Simulation summary

The band of the Si-H stretch of SiH bonded to three Si (one mode per cell) at the reacting site after the step SnH4(g) → SnH3* + H* (at the two atoms of one dimer (bare Si and bare Si)) on clean 2×1-reconstructed Si(001) surface (2.4 nm² per periodic cell) was studied in rev-vdW-DF2 (remark: not checked against measurements; the product may have lower forms), where its infrared intensity (per cell, field normal to the surface) equals 10 km/mol. An In atom (neighbours O at 2.10, 2.17, 2.23 and 2.36 Å; H at 1.80 Å; nearest metal Ga at 3.17 Å; 1.8 Å from the defect) at an O vacancy holding one H (charge 0; as H on metal; the missing O was bonded to 1 In, 1 Ga and 1 Zn; nearest metals In at 1.9 Å, Zn at 2.1 Å, Ga at 2.3 Å, In at 3.3 Å and In at 3.4 Å) in amorphous mixed oxide of indium, gallium and zinc in the atomic proportions 2:3:1 was studied in LAK on r2SCAN geometries (remark: a learned potential made the glass; it may ionize in a larger cell; this form is never the stable one in HSE06), where its net s spin on the atom (in its PAW sphere) equals -0.015 electrons, its net p spin on the atom (in its PAW sphere) equals -0.002 electrons and its net d spin on the atom (in its PAW sphere) equals 0.011 electrons. Within DFT (r2SCAN), polar orthorhombic (Pca21) Hf0.5Zr0.5O2 with Yb on 6.25% of the cation sites and compensating vacancies on 1.56% of the O sites (unstressed, one Hf15Zr15Yb2O63 SQS, +P to −P along the lowest unconstrained path located, 32 f.u. switched) (remark: not checked against measurements) is found to have a switching barrier of 41.1 meV per formula unit. Within DFT (r2SCAN), InGaZnO4 (R3m) containing 3.1×10²¹ cm⁻³ of Al_Zn defects (25% of Zn sites) (crystal with layered Ga/Zn ordering, ordered array of neutral dopants, undoped r2SCAN cell) (remark: not checked against measurements) is found to have a mean linear lattice strain if the cell were freed of 0.037 %, a lattice strain along c if the cell were freed of -0.323 %, a lattice strain perpendicular to c if the cell were freed of 0.217 %, a linear lattice strain per dopant density of 0.12 Å³ and a calculated change in the band gap from the dopants' lattice strain alone of 0.005 eV.